Calculated properties

## Sn3Si5 (space group P-43m)
DFT-HSE06 results
computed bandgap: 1.08 eV

## rhombohedral HfGe₄SiN₈ (space group #160), -1.6% biaxial strain in the (10-10) plane
DFT (LDA) results
computed bandgap: 1.94 eV

## orthorhombic ZrNbP (space group #62), +2.4% biaxial strain in the (001) plane
DFT-PBE results
computed bandgap: 0.00 eV

## cubic ZrNi₄Zn (space group #216), +0.8% biaxial strain in the (110) plane
vdW-DF-cx results
computed bandgap: 0.00 eV

## In₃GaSe₃S, 2D sheet, +1.5% biaxial strain in its plane
HSE06@PBE results
computed bandgap: 2.18 eV

## tetragonal NbWCSi (space group #123)
MS2 results
computed bandgap: 0.00 eV

## tetragonal MgHgS₂ (space group #115), -1.2% biaxial strain in the (001) plane
GW (G0W0 from PBE) results
computed bandgap: 1.98 eV

## tetragonal BaSrZrSnO₆ (space group #84)
DFT-PBEsol results
computed bandgap: 4.09 eV